Computed values

Task: estimate the RPBE result for rhenium diffusion along the CSL heterointerface of Rh(111) and Al-terminated α-phase Al2O3(0001) (coincidence-site match of 3:1 surface cells, θ = 30°, Al2O3 strain -2.2%, -2.2%) (remark: the same calculation in r2SCAN missed its lab check; an idealized interface; the cell's two interfaces act on each other across the thin layer).
Answer: sum of migration energy along [-101] and any defect formation energy 3.49 eV and sum of migration energy along [1-21] and any defect formation energy 3.49 eV

Q: What does RPBE give for carbon diffusion along the (001) Σ5 twist boundary in fcc Cu (remark: the same calculation in r2SCAN missed its lab check)?
A: The sum of migration energy along [310] and any defect formation energy is 0.60 eV.

Q: What does DFT-PBEsol give for diffusion of Ir along the (10-12)[1-210] symmetric tilt GB in hcp Ru (remark: the same calculation in r2SCAN missed its lab check)?
A: The sum of migration energy along [1-210] and any defect formation energy is 4.02 eV, the sum of migration energy along [10-1-1] and any defect formation energy is 4.50 eV, the minimum activation energy over directions, referenced to bulk diffusion is -1.68 eV and the Q_gb,min − Q_bulk + E_seg is -1.65 eV.

Q: What does DFT-PBEsol give for bulk diffusion of B in Ir (remark: the same calculation in r2SCAN missed its lab check)?
A: The diffusion activation energy Q, including any defect formation is 2.50 eV.

Q: What does DFT-r2SCAN give for lateral Sn transport along the coincidence interface of the (111) face of Cu with the Si-terminated (111) face of 3C-SiC (coincidence-site match of 13:9 surface cells, θ = 13.9°, SiC strain -1.4%, -1.4%) (remark: this method missed its lab check; an idealized interface)?
A: The sum of migration energy along [-101] and any defect formation energy is 1.69 eV, the sum of migration energy along [1-21] and any defect formation energy is 1.69 eV, the minimum activation energy over directions, referenced to bulk diffusion is 0.01 eV and the Q_gb,min − Q_bulk + E_seg is -0.27 eV.

Task: estimate the DFT-PBEsol result for F diffusion along the Ir(111)/O-terminated α-quartz SiO2(0001) coincidence interface (coincidence-site match of 13:4 surface cells, θ = 13.9°, SiO2 strain -0.4%, -0.4%) (remark: the same calculation in r2SCAN missed its lab check; an idealized interface; metastable, as the host can rebuild around the defect; some host atoms leave their sites in the lowest form; the defect probably lies lower away from the interface).
Answer: sum of migration energy along [-101] and any defect formation energy 1.35 eV, sum of migration energy along [1-21] and any defect formation energy 1.35 eV, minimum activation energy over directions, referenced to bulk diffusion -1.92 eV and Q_gb,min − Q_bulk + E_seg -6.08 eV

Q: What does RPBE give for Ga diffusion along the Σ5 (210)[001] symmetric tilt grain boundary in fcc Rh (remark: the same calculation in r2SCAN missed its lab check)?
A: The sum of migration energy along [001] and any defect formation energy is 1.68 eV, the sum of migration energy along [1-20] and any defect formation energy is 2.17 eV, the minimum activation energy over directions, referenced to bulk diffusion is -1.46 eV and the Q_gb,min − Q_bulk + E_seg is -1.89 eV.

Task: estimate the DFT-PBEsol result for N diffusion along the coincidence interface of Ru(0001) with N-terminated TiN(111) (matched at 16:13 surface cells, rotated by 13.9°, TiN strained by 0.3% and 0.3%) (remark: the same calculation in r2SCAN missed its lab check; an idealized interface; some host atoms leave their sites in the lowest form).
Answer: sum of migration energy along [2-1-10] and any defect formation energy 1.80 eV, sum of migration energy along [01-10] and any defect formation energy 1.80 eV, minimum activation energy over directions, referenced to bulk diffusion 0.74 eV and Q_gb,min − Q_bulk + E_seg -0.21 eV

Q: What does RPBE give for F diffusion along the coherent interface of Ir(111) with Ru(0001) (near-coincidence match 1:1, rotated through 0°, Ru layer strained in plane by 0.5% and 0.5%) (remark: the same calculation in r2SCAN missed its lab check; an idealized interface)?
A: The sum of migration energy along [-101] and any defect formation energy is 2.85 eV, the sum of migration energy along [1-21] and any defect formation energy is 2.85 eV, the minimum activation energy over directions, referenced to bulk diffusion is 0.05 eV and the Q_gb,min − Q_bulk + E_seg is -0.26 eV.

Task: estimate the RPBE result for bulk diffusion of W in Mo (remark: the same calculation in r2SCAN missed its lab check).
Answer: diffusion activation energy Q, including any defect formation 4.21 eV

Q: What does DFT-r2SCAN give for S diffusion along the coincidence interface of Mo(001) with TiN(001) (matched at 8:9 surface cells, rotated by 45°, TiN strained by -0.7% and -0.7%) (remark: this method missed its lab check; an idealized interface)?
A: The sum of migration energy along [010] and any defect formation energy is 1.96 eV, the sum of migration energy along [-100] and any defect formation energy is 1.96 eV, the minimum activation energy over directions, referenced to bulk diffusion is -0.93 eV and the Q_gb,min − Q_bulk + E_seg is -3.72 eV.

Q: What does DFT-r2SCAN give for O diffusion along the coincidence interface of Cu(111) with N-terminated wurtzite AlN(000-1) (matched at 13:9 surface cells, rotated by 13.9°, AlN strained by -2.2% and -2.2%) (remark: this method missed its lab check; an idealized interface; some host atoms leave their sites in the lowest form; the cell's two interfaces act on each other across the thin layer)?
A: The sum of migration energy along [-101] and any defect formation energy is 0.41 eV, the sum of migration energy along [1-21] and any defect formation energy is 0.41 eV, the minimum activation energy over directions, referenced to bulk diffusion is -0.18 eV and the Q_gb,min − Q_bulk + E_seg is -1.14 eV.

Task: estimate the DFT-r2SCAN result for Co diffusion along the coincidence interface of Ru(0001) with Si-terminated 3C-SiC(111) (coincidence-site match of 4:3 surface cells, θ = 30°, SiC strain 1.4%, 1.4%) (remark: this method missed its lab check; an idealized interface).
Answer: sum of migration energy along [2-1-10] and any defect formation energy 3.09 eV, sum of migration energy along [01-10] and any defect formation energy 3.09 eV, minimum activation energy over directions, referenced to bulk diffusion -1.71 eV and Q_gb,min − Q_bulk + E_seg -2.07 eV

Task: estimate the DFT-PBEsol result for C solute diffusion along the fcc-Au Σ7 (321)/[-111] symmetric tilt GB (remark: the same calculation in r2SCAN missed its lab check).
Answer: sum of migration energy along [-111] and any defect formation energy 0.70 eV, sum of migration energy along [1-45] and any defect formation energy 0.78 eV, minimum activation energy over directions, referenced to bulk diffusion 0.19 eV and Q_gb,min − Q_bulk + E_seg -0.77 eV

Task: estimate the DFT-PBEsol result for Si interface diffusion at the Cu(111) ∥ β-Si3N4(0001) CSL interface (coincidence-site match of 9:1 surface cells, θ = 0°, Si3N4 strain -0.3%, -0.3%) (remark: the same calculation in r2SCAN missed its lab check; an idealized interface).
Answer: sum of migration energy along [-101] and any defect formation energy 1.83 eV and sum of migration energy along [1-21] and any defect formation energy 1.83 eV

Q: What does RPBE give for Cl diffusion in fcc Ag (bulk) (remark: the same calculation in r2SCAN missed its lab check)?
A: The diffusion activation energy Q, including any defect formation is 0.91 eV.